Q: What does a mean-field microkinetic model on optB88-vdW//rev-vdW-DF2 (worse than guessing on published processes) give for thermal ALD of Mo on Mo(110) using MoOCl3 and Al(CH3)3 (doses: 10 Pa for 2 s then 100 Pa for 10 s, with 5 s purges) (remark: this model missed its lab check; saturation is unsure, as dense layers rebuild the surface; no growth of Mo, with solid C favoured; that may be false, as this functional puts deposition too far uphill; the outcome rests on a by-product's vapour pressure, which is very unsure)?
A: The net Mo deposition per ALD cycle at 100 °C is 0.00 atoms/nm².